diamond cubic silicon (Fd-3m), pair made of a substitutional Al dopant and a substitutional Al dopant, charge -1, spin 1/2, about D3d symmetry, nucleus: Si with 4 Si at 2.35 to 2.36 Å, 3.74 Å from the atom with the most spin, mean of 6 alike
functional: HSE06
local spin population from Voronoi analysis: 0.026 electrons
s-orbital spin population in the atom's PAW sphere: 0.002 electrons
atomic p spin population ρp (PAW sphere): 0.010 electrons
d-projected spin magnetization within the atom's PAW sphere: 0.001 electrons

monoclinic hafnium oxide, pair made of substitutional N on the O site and a vacant O site, charge 0, spin 1/2, on the O site with 4 Hf at a mean 2.20 Å and the O site with 3 Hf at a mean 2.08 Å, about C1 symmetry, nucleus: Hf with 7 O at 2.05 to 2.25 Å, 3.37 Å from the atom with the most spin
functional: PBEsol on HSE06 geometries
local spin population from Voronoi analysis: 0.006 electrons

anatase titanium dioxide (I4_1/amd), substitutional Fe on the Ti site, charge -1, spin 5/2, about D2d symmetry, nucleus: Ti with 6 O at 1.90 to 2.00 Å, 3.03 Å from the atom with the most spin, mean of 4 alike
functional: DD-PBE0 on HSE06 geometries
local spin population from Voronoi analysis: 0.006 electrons

4H-silicon carbide, pair made of the O interstitial and the O interstitial, 4H polytype, charge +1, spin 1/2, about Cs symmetry, nucleus: Si with 2 O at 1.58 to 1.70 Å and 2 C at 1.78 Å, 2.61 Å from the atom with the most spin
functional: HSE06
remark: this charge is never the stable one
local spin population from Voronoi analysis: 0.018 electrons
s-orbital spin population in the atom's PAW sphere: 0.002 electrons
atomic p spin population ρp (PAW sphere): 0.015 electrons
d-projected spin magnetization within the atom's PAW sphere: 0.001 electrons

alpha-quartz silica, substitutional P on the O site, charge +1, spin 1, about C1 symmetry, nucleus: P with 2 Si at 2.21 to 2.23 Å, part of the defect and with the most spin
functional: PBEsol on HSE06 geometries
remark: the ground state is unsure
local spin population from Voronoi analysis: 1.456 electrons

beta-Si3N4 (P63/m), vacancy of N next to interstitial H, charge -3, spin 1/2, on the N site with 3 Si at a mean 1.74 Å, about Cs symmetry, nucleus: Si with 4 N at 1.71 to 1.75 Å, 5.01 Å from the atom with the most spin, mean of 2 alike
functional: PBEsol on HSE06 geometries
local spin population from Voronoi analysis: 0.016 electrons

rutile tin dioxide (P4_2/mnm), vacant O site, charge +1, spin 1/2, about C2v symmetry, nucleus: Sn with 5 O at 1.98 to 2.04 Å, 3.98 Å from the atom with the most spin
functional: DD-PBE0 on HSE06 geometries
local spin population from Voronoi analysis: 0.098 electrons

zinc-blende SiGe (F-43m), vacancy of Si, an ordered alloy, charge -1, spin 3/2, about Td symmetry, nucleus: Ge with 4 Si at 2.40 to 2.41 Å, 4.07 Å from the atom with the most spin, mean of 12 alike
functional: HSE06
local spin population from Voronoi analysis: 0.033 electrons
s-orbital spin population in the atom's PAW sphere: 0.003 electrons
atomic p spin population ρp (PAW sphere): 0.018 electrons
d-projected spin magnetization within the atom's PAW sphere: 0.001 electrons

c-indium oxide, pair made of the F interstitial and the F interstitial, charge -1, spin 1/2, about C1 symmetry, nucleus: F with 2 In at 2.12 to 2.16 Å and 1 O at 2.31 Å, part of the defect, 2.31 Å from the atom with the most spin
functional: r2SCAN on HSE06 geometries
local spin population from Voronoi analysis: 0.066 electrons